Calculated properties

Task: estimate the HSE06 result for the Li_Ga–Zr_Ga center in monoclinic gallium oxide (charge 0, spin 1/2, on the Ga site with 4 O at a mean 1.84 Å and the Ga site with 6 O at a mean 2.00 Å, about C1 symmetry, nucleus: Li with 4 O at 1.86 to 1.94 Å, part of the defect, 1.94 Å from the atom with the most spin).
Answer: a_iso(⁷Li) -2.94 MHz, ⁷Li dipolar hyperfine coupling T (A∥ = a_iso + 2T) 2.86 MHz, ⁷Li quadrupolar coupling constant CQ -0.16 MHz, net unpaired spin inside the atomic Voronoi polyhedron -0.003 electrons and Np↑ − Np↓ in the atom's PAW sphere -0.001 electrons